Computed values

With r²SCAN, we obtain for Mn2FeGe3 (Cmmm) a mean interband ε2 from 800 to 2500 nm of 20.